Computed values

harmonic transition-state theory on rev-vdW-DF2 predicts that loss of an H atom from surface-bound Mo((CH3)3CN)2(N(CH3)2)2, leaving Mo((CH3)3CN)2(CH3NCH2)(N(CH3)2)* and H* on Mo(110) with a 14.3 Zn/nm² precoverage (in-plane cell area 1.75 nm²) (remark: this method missed its lab check on clean surfaces' barriers; may be too fast, as any rise to the separated fragments isn't counted) has a log10(kf/s⁻¹) at 200 °C of -0.1, a log10(kf/s⁻¹) at 300 °C of 2.4, a log10(kf/s⁻¹) at 400 °C of 4.2 and a reactive sticking coefficient at 300 °C (log10) of -10.3.
PBE0-D3(BJ)/SMD//B3LYP-D4 with 12 explicit outer waters gives the aqueous equilibrium [Ag(C3H4N2)(OH)] + C3H3N2⁻ ⇌ [Ag(C3H3N2)2]⁻ + H2O (ligand, in any protonation state: pyrazole) (remark: the same calculation in ωB97M-V/SMD missed its lab check; the method's mean absolute error on like measurements is 3.3 log units) a binding constant expressed as log10 K at 25 °C of 5.7.
r2SCAN gives interstitial H near the Si3N4/Si(001) interface (0.4 Å into a-Si3N4 from interface 1, 1 N neighbours at q = +1, 1 Si neighbours at q = -1, EF = E_VBM(Si), vs. H2 molecules) (remark: one site in one model; its depth differs with its charge; not checked against measurements) a defect formation energy in charge state +1 of -0.06 eV.
r2SCAN gives interfacial La in the Cu(111)/bcc-Ta(110) coincidence-lattice supercell (substitutional solute on the most compressed Cu site, one solute atom per 0.78 nm² of interface, 14:10 surface-cell coincidence, in-plane rotation of 10.2°, in-plane strains of 3.1% and -2.7% in Ta) (remark: not checked against measurements; an idealized interface, with no sites tried inside the Ta) a ΔE_seg (bulk Cu substitutional reference, negative = exothermic segregation) of 0.20 eV.
r2SCAN on r2SCAN+rVV10 geometries predicts that a freestanding (210)-oriented antipolar Pbca ZrO2 thin film with a thickness of 8 cation layers (H2O adsorbed on both surfaces at 3 per 74 Å² each, indexed to lattice parameters 10.1, 5.3 and 5.1 Å) (remark: not checked against measurements) has a total energy referenced to the bulk monoclinic (P21/c) crystal and isolated H2O molecules at T = 0 K of 176.2 meV per cation and a parent-crystal ΔE vs. bulk monoclinic (P21/c) of 39.8 meV per cation.
r2SCAN+rVV10 gives the band of the antisymmetric Si-C stretch of CH3 bonded to Si (mixed with the rock of CH3 bonded to Si; 2 modes per cell) at the reacting site after the step SiMe3(NMe2) → SiMe3* + NMe2* on bare monoclinic HfO2(-111) (1.3 nm² cell) (remark: the product may have lower forms) an average length of the stretching bonds of 1.866 angstrom, a Cartesian spring constant between the bonded atoms along the internuclear axis of 14.8 eV/Å² and an assigned motion's contribution to the vibrational band of 53 %.
RPBE//r2SCAN+rVV10 gives the removal of one surface atom as SiF4(g) on Si(111), with one F on each top Si atom, after adsorbing 6.9 F per nm² (1.15 nm² cell) (remark: not checked against measurements; a rebuilt layer, which a real surface needn't reach; an upper bound) an E_removal (easiest site found, any ligands from the surface) of -0.47 eV.
r2SCAN gives Cu substituting for Si at the Σ3 (112)[1-10] symmetric tilt boundary in fluorite CoSi2 (one impurity atom per 1.04 nm²) (remark: not checked against measurements) a ΔE_seg for the lowest-energy segregation site, bulk CoSi2 substitutional reference (negative = attractive) of -1.20 eV.
r2SCAN predicts that an In atom (bonded to 4 O and 1 H; to 5 O without the defect; 1.86 Å from the defect) at interstitial H (charge -1; as H on metal; nearest metals In at 1.8 Å, In at 1.9 Å, In at 3.1 Å, In at 3.3 Å and Ga at 3.4 Å) in a-InGaZnO (In:Ga:Zn = 3:1:1) (remark: not checked against measurements; a learned potential made the glass; usually not the lowest form at this charge; without the cell's charged background, about 0.2 eV higher per unit of positive charge; with the core hole its sign may differ) has an initial-state In 1s core-level binding energy shift relative to the In average in the defect-free film of 0.11 eV and a ΔEB(In 1s, initial state) with respect to the same site in the defect-free cell of 0.24 eV.
DD-PBE0 on HSE06 geometries gives Sc at the Hf position adjacent to Al at the Zr position in ordered Hf0.5Zr0.5O2 (Pc, No. 7) (polar orthorhombic phase, Hf and Zr in alternate (001) planes, charge -1, spin 1/2, about C1 symmetry, nucleus: Zr with 7 O at 2.01 to 2.41 Å, 2.41 Å from the atom with the most spin) (remark: this charge is never the stable one; the isotropic part is numerically unsure by about 3 MHz; the isotropic part lacks core polarization) a ⁹¹Zr Fermi contact term A_iso of 6.58 MHz.
r2SCAN on HSE06 geometries predicts that Hf on Si's site next to interstitial Cu in alpha-quartz SiO2 (P3221) (charge +2, spin 1/2, about C1 symmetry, nucleus: O with 1 Si at 1.67 Å, 1 Cu at 1.89 Å and 1 Hf at 2.02 Å, 1.89 Å from the atom with the most spin) (remark: in a test radical the isotropic part was over 25% off the all-electron value) has an a_iso(¹⁷O) of -32.1 MHz and an anisotropic ¹⁷O hyperfine coupling constant b (A∥ = a + 2b) of -15.1 MHz.
r2SCAN+rVV10 gives initially bare GaAs(110), after adsorbing 8.9 O per nm² (1.35 nm² cell) (remark: a rebuilt layer, which a real surface needn't reach; from a provisional projection) a mean ICOHP in the starting surface of the gallium–arsenic back bonds that remain intact, surface Ga subsequently bonded to 1 added O of -4.97 eV and a final-state average ICOHP of the unbroken back bonds to As of surface Ga atoms having 1 added O neighbors of -5.10 eV.
r2SCAN+rVV10 on rev-vdW-DF2 geometries predicts that an ordered monolayer of the phosphonic acid C12H27O3P (R-PO(OH)2 → RPO3H* + ½ H2, R = dodecyl) on bare Al(111) (4.15 molecules per nm², 2 per cell) (remark: this kind of calculation missed its lab check; such changes were mostly too negative; a thicker slab binds a little more weakly) has a work-function modification Δϕ due to the coating of -1.79 eV.
ωB97M-V/SMD//B3LYP-D4 gives the attack of water on SiF3-OZr(OH)3 (a cluster representing zirconium silicate) that breaks the Si–O bond in aqueous solution (associative reaction in pure water with 3 more waters included explicitly) (remark: this method missed its lab check; the metal has fewer neighbors than in many solids, so may react far more easily than its film; the metal may hold too few waters; forms with a further bridge, which can be much lower, were left out) a ΔG‡ at 25 °C (maximum rise in G from the reactants or any prior minimum) of 48.7 kJ/mol and a log10 of the pseudo-first-order Eyring rate constant per bond in s⁻¹ at 25 °C in pure water of 4.3.
r2SCAN+rVV10 gives the band of the Hf-Cl stretch of Cl bonded to Hf (2 modes per cell) at the reacting site after the step HfCl4 → HfCl3* + Cl* on bare (111)-oriented Pt (in-plane cell area of 1.1 nm²) (remark: not checked against measurements; the product may have lower forms) an IR intensity per cell with the field normal to the surface of 20 km/mol.
ωB97X-D3(BJ) predicts that the gas-phase addition MoO2(acac)2 + BH3 → MoH(O)(BH2O)(acac)2 (acac: acetylacetonate) has an entropy change at 298 K and 1 bar from the separated reactants to the singlet activated complex of step 2 of 2 of -148.8 J/(mol K) and a zero-point correction to the barrier measured from the separated reactants for step 2 of 2 on the singlet pathway of 10.7 kJ/mol.
HSE06 predicts that interstitial O near the HfO2/Si(001) interface (0.6 Å into the Si from interface 1, the upper (001) face of Si against HfO2, bonded to 2 Si at charge 0, bonded to 1 Hf + 1 Si at charge -2) (remark: one site in one model; its depth differs with its charge) has a net spin moment, q = -2 of 0.00 Bohr magnetons, a nearest-neighbor distance of the O atom, to Si, charge state -2 of 1.618 angstrom and a net atomic charge on the O atom from IAO population analysis, charge state -2 of -0.87 e.
r2SCAN+rVV10 with HSE06 band edges predicts that Re at the Al position in ordered AlSb0.5As0.5 (P-4m2, No. 115) (alloy with an ordered atomic arrangement) (remark: a charge may not be stable) has a highest stable charge q of 2 e.
r2SCAN predicts that migration of Co atoms through the bulk rhodium lattice (remark: this method missed its lab check) has an excess energy of Co on a substitutional site over the most favorable Co configuration there of 0.00 eV and an energy of the Co_Rh–V_Rh pair relative to the most stable Co state there of 1.79 eV.
PBEsol ΔSCF on r2SCAN+rVV10 geometries gives an N atom (in H3NSi3; bonded to 3 Si, and to 2 Ta of the surface) of reacted trisilylamine (split into H3NSi3 (on Ta) and 6 × H (on Ta)) on adsorbate-free Ta (110) facet (0.81 nm⁻² coverage) (remark: not checked against measurements; other products may be lower) a shift in N 1s core ionisation energy (binding energy plus adsorbate-free surface work function) relative to nitrogen attached to 3 Si in SiH3(NSi2H6) gas of -1.06 eV.
HSE06 on r2SCAN geometries predicts that an O atom (bonded to 1 In, 1 Ga and 1 Zn at 1.88 to 2.11 Å) in a-InGaZnO (In:Ga:Zn = 3:2:1) (defect-free quenched configuration #3) (remark: such values missed their lab check; a learned potential made the glass) has a C_Q(¹⁷O) of 2.75 MHz.
r2SCAN with a full core hole gives an O atom (neighbours Zn at 1.90 Å (which has 4 O), In at 2.05 Å (5 O), In at 2.21 Å (4 O), In at 2.38 Å (6 O); 2.36 Å from the defect) at an O vacancy (charge 0; the missing O was bonded to 3 In; nearest metals In at 1.8 Å, In at 1.9 Å, In at 2.4 Å, Zn at 3.0 Å and In at 3.8 Å) in amorphous In-Zn mixed oxide with a molar In-to-Zn ratio of 5:1 (broadening = 1 eV, energy calibrated to expt. ZnO peak) (remark: such values missed their lab check; a learned potential made the glass) an oxygen K-edge photoabsorption onset (defined by σ reaching 0.25 Mb) of 531.35 eV, an O K-edge XAS centroid (528–548 eV) of 538.33 eV, a photon energy of the 1st of 2 absorption maxima at the oxygen K edge of 534.6 eV and an E_peak (O K-edge XAS, 2nd of 2 peaks) of 538.5 eV.
r2SCAN predicts that an O atom (bonded to 4 Zn; 3.37 Å from the defect) at an O vacancy (charge +2; the missing O was bonded to 1 Ga and 3 Zn; nearest metals Zn at 1.8 Å, Zn at 2.1 Å, Zn at 2.3 Å, Ga at 2.5 Å and Zn at 3.2 Å) in amorphous Ga-Zn oxide (Ga:Zn = 1:5) (remark: not checked against measurements; a learned potential made the glass; without the cell's charged background, about 0.2 eV higher per unit of positive charge; with the core hole its sign may differ) has an initial-state O 1s core-level binding energy shift relative to the O average in the defect-free film of 0.23 eV and a ΔEB(O 1s, initial state) with respect to the same site in the defect-free cell of 0.41 eV.
PBEsol on HSE06 geometries gives a native O interstitial adjacent to Si at the La position in hexagonal La2O3 (charge +2, spin 1/2, about Cs symmetry, nucleus: O with 1 O at 1.32 Å and 5 La at 2.58 to 3.20 Å, 1.32 Å from the atom with the most spin) an a_iso(¹⁷O) of -14.2 MHz, an anisotropic ¹⁷O hyperfine coupling constant b (A∥ = a + 2b) of -56.0 MHz, a CQ(¹⁷O) of -13.5 MHz and an atomic spin population (Voronoi partitioning) of 0.327 electrons.